First-principles data

mBEEF run on Cd2BeTe3 (space group P3m1, #156), (0001) in-plane biaxial strain of +2.4% finished: calculated minimum direct band gap = 1.562 eV
PBEsol+U run on Zn3HgSe4 (space group P3m1, #156) finished: calculated minimum direct band gap = 0.373 eV